DFT results

| formula | symmetry | theory | result |
|---|---|---|---|
| Tl$_{3}$CdF$_{5}$ | P4/nmm | HSE06 hybrid DFT | calculated least direct gap 3.96 eV |
| La$_{4}$IrPt$_{3}$ | Pmm2 | r2SCAN meta-GGA | density 11.10 g/cm³; energy above competing phases 7 meV/atom; cohesive energy 6.14 eV/atom; states at Fermi level 0.66 per eV per atom |
| Ti3Pd3AlSi2 | P-62m | r2SCAN meta-GGA | calculated band gap 0.00 eV |
| Cs2LiScAu6 | Fm-3m | r²SCAN+rVV10 | magnetic moment 0.00 μB per atom |